Computed values

- Ni2CuS6 in No. 12: rVV10 lowest ω_opt(Γ) (< 0 if imaginary) 49.30 1/cm
- Pt4Te in P-421c: DFT (PBEsol) (remark: doubtful: the average over energy may be far from the value at the Fermi level itself, and can even change the other way) density of states N(E) averaged over approximately EF ± 0.2 eV 0.516 states/eV per atom
- BiSbSe3 in No. 2: MACE-MPA-0 (machine-learned potential) volume 32.0 Å³/atom
- Cd8S3O2SeTe2 in Pmm2: WC (remark: doubtful: it includes the strain energy of another functional's geometry) ΔHf -0.55 eV/atom